Relaxed structures from a DFT study of the etch step *InBr2 + HBr(g) → *InBr2-Br + H (on 1 Br) (HBr splitting its H-Br bond; once the site has reacted with 2 HBr) on bare InAs(110)

They can include metastable forms, forms that only their symmetry keeps from distorting, and reference structures, such as a clean host or a free molecule. Many lattices were held, and may come from another functional. Learned potentials proposed many of the starting structures, and made any amorphous part.

A slab (30 As, 1 Br, 1 H and 30 In atoms), relaxed in r2SCAN+rVV10 with the first 24 atoms held:
62
Lattice="12.9027 0 0 0 12.1648 0 0 0 22.5" pbc="T T F"
As 2.15 1.718 6.001
As 6.451 1.719 6
As 10.752 1.718 6.001
As 2.151 7.801 6
As 6.451 7.801 6
As 10.752 7.801 6
In 0 0.429 6.723
In 4.301 0.43 6.723
In 8.601 0.43 6.723
In 0 6.512 6.723
In 4.301 6.512 6.723
In 8.602 6.512 6.723
In 2.15 3.001 8.326
In 6.451 3 8.326
In 10.753 3.001 8.326
In 2.151 9.083 8.326
In 6.451 9.083 8.326
In 10.752 9.083 8.326
As 0 4.536 8.421
As 4.301 4.535 8.42
As 8.602 4.535 8.42
As 0 10.617 8.421
As 4.301 10.618 8.421
As 8.602 10.618 8.421
As 6.447 1.525 10.536
As 2.151 1.547 10.562
As 10.762 1.542 10.569
In 0.005 6.061 10.573
In 4.297 6.09 10.571
In 8.603 6.09 10.567
As 2.14 7.633 10.566
As 6.451 7.645 10.582
As 10.767 7.625 10.557
In 0.009 12.148 10.58
In 4.284 12.15 10.581
In 8.613 12.161 10.562
In 6.439 3.084 12.67
As 0.031 4.511 12.712
As 8.626 4.54 12.716
As 4.279 4.568 12.741
As 0.018 10.63 12.744
As 8.612 10.571 12.68
As 4.289 10.65 12.726
In 2.18 2.95 12.822
In 10.774 3.001 12.797
In 2.175 9.077 12.809
In 6.408 9.085 12.845
In 10.787 9.064 12.797
In 8.817 0.319 14.401
In 0.02 6.497 14.402
In 8.608 6.53 14.405
In 0.041 0.438 14.46
In 4.305 6.555 14.454
As 6.419 1.364 14.698
In 4.051 0.024 14.852
As 10.774 7.794 15.124
As 2.142 1.773 15.182
As 10.796 1.756 15.173
As 2.137 7.818 15.152
As 6.476 7.813 15.173
H 6.572 2.3 15.876
Br 4.34 10.697 16.874

A slab (30 As, 2 Br, 2 H and 30 In atoms), relaxed in r2SCAN+rVV10 with the first 24 atoms held:
64
Lattice="12.9027 0 0 0 12.1648 0 0 0 22.5" pbc="T T F"
As 2.15 1.718 6.001
As 6.451 1.719 6
As 10.752 1.718 6.001
As 2.151 7.801 6
As 6.451 7.801 6
As 10.752 7.801 6
In 0 0.429 6.723
In 4.301 0.43 6.723
In 8.601 0.43 6.723
In 0 6.512 6.723
In 4.301 6.512 6.723
In 8.602 6.512 6.723
In 2.15 3.001 8.326
In 6.451 3 8.326
In 10.753 3.001 8.326
In 2.151 9.083 8.326
In 6.451 9.083 8.326
In 10.752 9.083 8.326
As 0 4.536 8.421
As 4.301 4.535 8.42
As 8.602 4.535 8.42
As 0 10.617 8.421
As 4.301 10.618 8.421
As 8.602 10.618 8.421
As 6.446 1.516 10.537
As 2.128 1.541 10.555
As 10.772 1.533 10.556
In 0.006 6.05 10.589
In 4.271 6.095 10.555
In 8.626 6.099 10.552
As 2.129 7.644 10.582
As 6.45 7.62 10.551
As 10.778 7.637 10.579
In 0.004 12.125 10.588
In 4.265 12.156 10.582
In 8.623 12.154 10.58
As 8.65 4.471 12.642
In 6.429 3.056 12.684
As 0.033 4.52 12.746
As 4.229 4.491 12.666
In 6.399 9.179 12.696
As 8.634 10.595 12.733
As 4.254 10.674 12.743
In 10.821 2.929 12.818
In 2.118 9.116 12.814
In 10.832 9.101 12.811
As 0.011 10.707 12.778
In 2.124 2.85 12.867
In 4.006 6.393 14.399
In 8.883 6.37 14.362
In 0.013 6.507 14.447
In 8.833 0.364 14.466
As 6.408 1.368 14.721
As 6.452 7.396 14.7
In 4.033 0.033 14.903
In 0.017 0.192 14.889
As 2.123 1.755 15.23
As 10.811 1.792 15.199
As 2.097 7.886 15.219
As 10.793 7.85 15.197
H 6.553 2.333 15.878
H 6.441 8.352 15.869
Br 12.824 10.57 16.715
Br 4.56 10.544 16.758

A slab (30 As, 2 Br, 2 H and 30 In atoms), relaxed in r2SCAN+rVV10 with the first 24 atoms held:
64
Lattice="12.9027 0 0 0 12.1648 0 0 0 25" pbc="T T F"
As 2.15 1.718 6.001
As 6.451 1.719 6
As 10.752 1.718 6.001
As 2.151 7.801 6
As 6.451 7.801 6
As 10.752 7.801 6
In 0 0.429 6.724
In 4.301 0.43 6.723
In 8.601 0.43 6.723
In 0 6.512 6.723
In 4.301 6.512 6.723
In 8.602 6.512 6.723
In 2.15 3.001 8.326
In 6.451 3 8.326
In 10.753 3.001 8.326
In 2.151 9.083 8.326
In 6.451 9.083 8.326
In 10.752 9.083 8.326
As 0 4.536 8.421
As 4.301 4.535 8.42
As 8.602 4.535 8.42
As 0 10.617 8.421
As 4.301 10.618 8.421
As 8.602 10.618 8.421
As 2.192 1.465 10.499
As 6.413 1.467 10.5
In 4.305 6.144 10.528
As 10.753 7.615 10.537
As 10.75 1.521 10.563
In 0.02 6.102 10.561
In 8.585 6.099 10.563
As 2.154 7.681 10.599
As 6.454 7.683 10.6
In 0.006 12.148 10.572
In 8.595 12.143 10.574
In 4.304 11.98 10.714
In 2.177 3.092 12.547
In 6.433 3.088 12.551
In 10.756 3.017 12.75
As 4.306 4.597 12.652
As 8.613 4.556 12.715
As 12.899 4.555 12.71
As 0.063 10.499 12.66
As 8.541 10.496 12.663
In 10.753 9.032 12.774
In 2.382 9.101 12.89
In 6.22 9.102 12.892
As 4.3 10.892 13.089
In 8.832 0.214 14.364
In 12.694 0.216 14.365
In 0.041 6.541 14.424
In 8.56 6.543 14.428
In 4.303 6.257 14.692
As 1.998 1.637 14.784
As 6.62 1.628 14.783
As 10.754 7.791 15.112
As 10.761 1.735 15.151
As 2.191 7.753 15.176
As 6.409 7.757 15.18
H 7.224 2.717 15.648
H 1.39 2.723 15.65
In 4.309 1.602 16.024
Br 4.322 4.233 16.663
Br 4.328 0.398 18.19

A slab (30 As, 2 Br, 2 H and 30 In atoms), relaxed in r2SCAN+rVV10 with the first 24 atoms held:
64
Lattice="12.9027 0 0 0 12.1648 0 0 0 25" pbc="T T F"
As 2.15 1.718 6.001
As 6.451 1.719 6
As 10.752 1.718 6.001
As 2.151 7.801 6
As 6.451 7.801 6
As 10.752 7.801 6
In 0 0.429 6.724
In 4.301 0.43 6.723
In 8.601 0.43 6.723
In 0 6.512 6.723
In 4.301 6.512 6.723
In 8.602 6.512 6.723
In 2.15 3.001 8.326
In 6.451 3 8.326
In 10.753 3.001 8.326
In 2.151 9.083 8.326
In 6.451 9.083 8.326
In 10.752 9.083 8.326
As 0 4.536 8.421
As 4.301 4.535 8.42
As 8.602 4.535 8.42
As 0 10.617 8.421
As 4.301 10.618 8.421
As 8.602 10.618 8.421
As 2.189 1.479 10.501
As 6.42 1.484 10.504
As 10.756 7.598 10.531
As 10.753 1.531 10.564
In 0.029 6.089 10.568
In 4.305 6.121 10.55
In 8.58 6.091 10.563
As 2.16 7.676 10.6
As 6.448 7.678 10.602
In 0.004 12.154 10.567
In 8.6 12.154 10.568
In 4.308 12.011 10.685
In 2.178 3.053 12.596
In 6.432 3.063 12.594
As 0.004 4.535 12.717
As 8.609 4.538 12.713
As 4.302 4.583 12.719
As 0.032 10.517 12.653
As 8.573 10.522 12.658
In 10.758 3.004 12.771
In 10.753 9.021 12.759
In 2.353 9.167 12.847
In 6.253 9.171 12.851
As 4.301 10.92 13.047
In 12.71 0.245 14.361
In 8.812 0.251 14.365
In 0.033 6.542 14.397
In 8.567 6.542 14.392
In 4.301 6.513 14.498
As 2.061 1.52 14.774
As 6.557 1.53 14.77
As 10.751 7.787 15.102
As 10.764 1.73 15.162
As 2.155 7.822 15.156
As 6.448 7.82 15.155
H 1.566 2.57 15.746
H 7.048 2.582 15.743
In 4.312 0.846 16.005
Br 4.337 10.734 17.012
Br 4.302 2.791 17.644

A slab (30 As, 2 Br, 2 H and 30 In atoms), relaxed in r2SCAN+rVV10 with the first 24 atoms held:
64
Lattice="12.9027 0 0 0 12.1648 0 0 0 27.5" pbc="T T F"
As 2.15 1.718 6.001
As 6.451 1.719 6
As 10.752 1.718 6.001
As 2.151 7.801 6
As 6.451 7.801 6
As 10.752 7.801 6
In 0 0.429 6.723
In 4.301 0.43 6.723
In 8.601 0.43 6.723
In 0 6.512 6.723
In 4.301 6.512 6.723
In 8.602 6.512 6.723
In 2.15 3.001 8.326
In 6.451 3 8.326
In 10.753 3.001 8.326
In 2.151 9.083 8.326
In 6.451 9.083 8.326
In 10.752 9.083 8.326
As 0 4.536 8.421
As 4.301 4.535 8.42
As 8.602 4.535 8.42
As 0 10.617 8.421
As 4.301 10.618 8.421
As 8.602 10.618 8.421
As 2.189 1.467 10.498
As 6.415 1.469 10.499
In 4.304 6.144 10.525
As 10.752 7.614 10.533
As 10.749 1.523 10.565
In 0.019 6.098 10.564
In 8.58 6.103 10.558
As 2.152 7.68 10.598
As 6.45 7.685 10.601
In 0.004 12.148 10.571
In 8.595 12.147 10.572
In 4.305 11.986 10.711
In 2.177 3.093 12.547
In 6.434 3.091 12.552
As 4.306 4.598 12.65
As 8.613 4.558 12.709
As 12.898 4.557 12.718
As 0.067 10.499 12.656
As 8.538 10.495 12.654
In 10.756 3.016 12.752
In 10.756 9.038 12.764
In 2.386 9.105 12.884
In 6.217 9.103 12.893
As 4.302 10.897 13.085
In 8.827 0.208 14.361
In 12.686 0.213 14.361
In 0.042 6.555 14.418
In 8.563 6.551 14.413
In 4.299 6.257 14.688
As 1.986 1.635 14.782
As 6.617 1.624 14.781
As 10.753 7.801 15.104
As 10.754 1.729 15.151
As 2.195 7.763 15.176
As 6.409 7.757 15.177
H 1.383 2.722 15.652
H 7.215 2.708 15.657
In 4.301 1.588 16.011
Br 4.31 4.225 16.65
Br 4.315 0.376 18.171

A slab (30 As, 3 Br, 3 H and 30 In atoms), relaxed in r2SCAN+rVV10 with the first 24 atoms held:
66
Lattice="12.9027 0 0 0 12.1648 0 0 0 27.5" pbc="T T F"
As 2.15 1.718 6.001
As 6.451 1.719 6
As 10.752 1.718 6.001
As 2.151 7.801 6
As 6.451 7.801 6
As 10.752 7.801 6
In 0 0.429 6.723
In 4.301 0.43 6.723
In 8.601 0.43 6.723
In 0 6.512 6.723
In 4.301 6.512 6.723
In 8.602 6.512 6.723
In 2.15 3.001 8.326
In 6.451 3 8.326
In 10.753 3.001 8.326
In 2.151 9.083 8.326
In 6.451 9.083 8.326
In 10.752 9.083 8.326
As 0 4.536 8.421
As 4.301 4.535 8.42
As 8.602 4.535 8.42
As 0 10.617 8.421
As 4.301 10.618 8.421
As 8.602 10.618 8.421
As 2.186 1.48 10.511
As 6.416 1.481 10.513
In 4.3 6.145 10.52
As 10.75 7.618 10.547
As 10.748 1.527 10.564
In 0.014 6.09 10.568
In 8.585 6.088 10.568
As 2.144 7.677 10.593
As 6.456 7.677 10.594
In 0.002 12.156 10.57
In 8.595 12.153 10.571
In 4.301 12.005 10.684
In 2.199 3.081 12.586
In 6.413 3.081 12.589
As 0.002 4.535 12.72
As 8.608 4.538 12.723
As 4.306 4.616 12.655
As 0.066 10.524 12.668
As 8.544 10.526 12.67
In 10.756 3.005 12.763
In 10.756 9.057 12.776
In 2.378 9.12 12.862
In 6.23 9.126 12.86
As 4.3 10.902 13.033
In 8.806 0.226 14.403
In 12.707 0.223 14.401
In 0.042 6.546 14.402
In 8.572 6.552 14.402
In 4.309 6.314 14.668
As 2.026 1.642 14.86
As 6.584 1.643 14.866
As 2.18 7.779 15.146
As 6.434 7.788 15.144
As 10.76 7.797 15.102
As 10.759 1.738 15.172
H 1.383 2.748 15.676
H 7.226 2.75 15.682
In 4.303 1.682 16.198
Br 4.322 4.39 16.636
Br 4.332 10.684 16.599
H 4.298 11.406 17.869
Br 4.263 1.345 18.721

A slab (30 As, 3 Br, 3 H and 30 In atoms), relaxed in r2SCAN+rVV10 with the first 24 atoms held:
66
Lattice="12.9027 0 0 0 12.1648 0 0 0 27.5" pbc="T T F"
As 2.15 1.718 6.001
As 6.451 1.719 6
As 10.752 1.718 6.001
As 2.151 7.801 6
As 6.451 7.801 6
As 10.752 7.801 6
In 0 0.429 6.723
In 4.301 0.43 6.723
In 8.601 0.43 6.723
In 0 6.512 6.723
In 4.301 6.512 6.723
In 8.602 6.512 6.723
In 2.15 3.001 8.326
In 6.451 3 8.326
In 10.753 3.001 8.326
In 2.151 9.083 8.326
In 6.451 9.083 8.326
In 10.752 9.083 8.326
As 0 4.536 8.421
As 4.301 4.535 8.42
As 8.602 4.535 8.42
As 0 10.617 8.421
As 4.301 10.618 8.421
As 8.602 10.618 8.421
In 4.301 6.112 10.548
As 10.749 7.602 10.547
As 2.156 1.534 10.551
As 6.453 1.536 10.551
As 10.753 1.543 10.57
In -0.001 6.057 10.586
In 8.597 6.057 10.585
As 2.133 7.634 10.562
As 6.467 7.637 10.563
In 4.305 12.152 10.581
In 8.608 12.154 10.57
In 12.9 12.156 10.568
In 2.229 3.124 12.666
In 6.381 3.125 12.667
As 4.305 4.697 12.739
As 0.017 10.556 12.672
As 4.301 10.6 12.696
As 8.587 10.555 12.675
In 10.755 3.004 12.792
As 0.003 4.535 12.761
As 8.605 4.537 12.761
In 10.755 9.03 12.785
In 2.203 9.001 12.855
In 6.401 9.003 12.858
In 8.795 0.284 14.408
In 12.719 0.283 14.408
In 0.038 6.537 14.465
In 8.575 6.538 14.466
As 2.16 1.426 14.737
As 6.451 1.428 14.736
In 4.305 6.332 14.868
In 4.307 12.048 14.866
As 10.759 7.803 15.129
As 10.757 1.753 15.199
As 2.146 7.835 15.194
As 6.464 7.834 15.196
H 2.084 2.296 15.966
H 6.526 2.298 15.966
Br 4.299 4.441 16.594
Br 4.33 10.543 16.898
H 4.354 0.228 18.34
Br 4.36 1.559 18.896

A slab (30 As, 3 Br, 3 H and 30 In atoms), relaxed in r2SCAN+rVV10 with the first 24 atoms held:
66
Lattice="12.9027 0 0 0 12.1648 0 0 0 27.5" pbc="T T F"
As 2.15 1.718 6.001
As 6.451 1.719 6
As 10.752 1.718 6.001
As 2.151 7.801 6
As 6.451 7.801 6
As 10.752 7.801 6
In 0 0.429 6.723
In 4.301 0.43 6.723
In 8.601 0.43 6.723
In 0 6.512 6.723
In 4.301 6.512 6.723
In 8.602 6.512 6.723
In 2.15 3.001 8.326
In 6.451 3 8.326
In 10.753 3.001 8.326
In 2.151 9.083 8.326
In 6.451 9.083 8.326
In 10.752 9.083 8.326
As 0 4.536 8.421
As 4.301 4.535 8.42
As 8.602 4.535 8.42
As 0 10.617 8.421
As 4.301 10.618 8.421
As 8.602 10.618 8.421
As 2.15 1.521 10.544
As 6.459 1.526 10.534
In 4.291 6.123 10.543
As 10.758 7.613 10.547
As 10.75 1.541 10.574
In 8.611 6.075 10.571
In 12.9 6.053 10.591
As 2.125 7.64 10.564
As 6.465 7.635 10.563
In 4.307 12.148 10.582
In 8.614 12.14 10.588
In 12.891 12.149 10.569
In 6.411 3.176 12.592
In 2.207 3.112 12.651
As 8.636 4.562 12.744
As 4.289 4.675 12.71
As 0.01 10.544 12.674
As 4.31 10.576 12.694
As 8.577 10.579 12.704
In 10.749 2.972 12.816
As 12.894 4.534 12.769
In 10.727 9.041 12.788
In 2.196 8.996 12.862
In 6.429 8.993 12.864
In 12.678 0.259 14.414
In 0.031 6.541 14.471
In 8.578 6.539 14.475
In 8.755 0.153 14.632
In 4.369 0.006 14.743
As 2.133 1.402 14.725
As 6.495 1.522 14.651
In 4.287 6.268 14.846
As 10.756 7.814 15.138
As 10.742 1.737 15.212
As 2.162 7.816 15.198
As 6.43 7.78 15.191
H 2.09 2.296 15.939
H 6.46 2.363 15.903
Br 4.233 4.386 16.613
H 6.639 10.876 16.886
Br 8.225 10.851 16.938
Br 4.755 10.862 16.977

A slab (30 As, 3 Br, 3 H and 30 In atoms), relaxed in r2SCAN+rVV10 with the first 24 atoms held:
66
Lattice="12.9027 0 0 0 12.1648 0 0 0 27.5" pbc="T T F"
As 2.15 1.718 6.001
As 6.451 1.719 6
As 10.752 1.718 6.001
As 2.151 7.801 6
As 6.451 7.801 6
As 10.752 7.801 6
In 0 0.429 6.723
In 4.301 0.43 6.723
In 8.601 0.43 6.723
In 0 6.512 6.723
In 4.301 6.512 6.723
In 8.602 6.512 6.723
In 2.15 3.001 8.326
In 6.451 3 8.326
In 10.753 3.001 8.326
In 2.151 9.083 8.326
In 6.451 9.083 8.326
In 10.752 9.083 8.326
As 0 4.536 8.421
As 4.301 4.535 8.42
As 8.602 4.535 8.42
As 0 10.617 8.421
As 4.301 10.618 8.421
As 8.602 10.618 8.421
As 2.185 1.455 10.476
As 6.42 1.463 10.502
In 0.003 6.121 10.547
In 4.31 6.154 10.519
As 10.735 7.617 10.53
As 10.754 1.52 10.569
In 8.576 6.089 10.568
As 2.153 7.682 10.602
As 6.454 7.69 10.605
In -0.001 12.133 10.59
In 8.602 12.142 10.573
In 4.306 11.986 10.714
In 2.146 3.157 12.447
In 6.45 3.082 12.556
As 4.318 4.587 12.626
As 8.542 10.476 12.649
As 8.63 4.544 12.719
As 12.866 4.585 12.693
As 0.063 10.512 12.683
In 10.766 2.978 12.781
In 10.773 9.031 12.764
In 2.362 9.101 12.899
In 6.212 9.102 12.903
As 4.29 10.895 13.094
In 8.87 0.171 14.36
In 0.052 6.549 14.431
In 8.578 6.541 14.42
In 12.718 0.096 14.56
As 1.912 1.716 14.646
In 4.312 6.22 14.676
As 6.641 1.581 14.782
As 10.762 7.802 15.112
As 10.759 1.707 15.172
As 2.222 7.728 15.187
As 6.412 7.728 15.179
H 1.4 2.784 15.592
H 7.169 2.669 15.696
In 4.231 1.502 15.757
Br 4.329 4.086 16.621
Br 0.515 10.917 16.991
H 1.908 11.485 17.221
Br 3.779 12.136 17.777

A slab (30 As, 2 Br, 2 H and 30 In atoms), relaxed in r2SCAN+rVV10 with the first 24 atoms held:
64
Lattice="12.9027 0 0 0 12.1648 0 0 0 27.5" pbc="T T F"
As 2.15 1.718 6.001
As 6.451 1.719 6
As 10.752 1.718 6.001
As 2.151 7.801 6
As 6.451 7.801 6
As 10.752 7.801 6
In 0 0.429 6.723
In 4.301 0.43 6.723
In 8.601 0.43 6.723
In 0 6.512 6.723
In 4.301 6.512 6.723
In 8.602 6.512 6.723
In 2.15 3.001 8.326
In 6.451 3 8.326
In 10.753 3.001 8.326
In 2.151 9.083 8.326
In 6.451 9.083 8.326
In 10.752 9.083 8.326
As 0 4.536 8.421
As 4.301 4.535 8.42
As 8.602 4.535 8.42
As 0 10.617 8.421
As 4.301 10.618 8.421
As 8.602 10.618 8.421
As 2.154 1.53 10.545
As 6.452 1.534 10.547
In 4.299 6.115 10.547
As 10.748 7.604 10.543
As 10.752 1.542 10.572
In 8.595 6.063 10.582
In 12.9 6.06 10.586
As 2.132 7.636 10.564
As 6.463 7.639 10.565
In 4.304 12.146 10.589
In 8.606 12.152 10.57
In 12.899 12.152 10.568
In 2.217 3.128 12.65
In 6.387 3.136 12.65
As 4.299 4.691 12.733
As 0.018 10.545 12.668
As 8.58 10.547 12.671
As 4.299 10.605 12.718
In 10.753 3.009 12.793
As 12.901 4.547 12.764
As 8.606 4.551 12.761
In 10.75 9.03 12.78
In 2.209 8.996 12.863
In 6.39 8.996 12.865
In 8.787 0.284 14.394
In 12.713 0.281 14.391
In 0.035 6.548 14.475
In 8.565 6.547 14.475
As 2.149 1.428 14.709
As 6.451 1.436 14.706
In 4.3 6.3 14.875
In 4.303 12.054 14.893
As 10.751 7.813 15.131
As 10.752 1.745 15.193
As 2.157 7.829 15.208
As 6.445 7.828 15.208
H 2.041 2.306 15.929
H 6.556 2.312 15.929
Br 4.298 4.389 16.602
Br 4.325 10.785 17.042
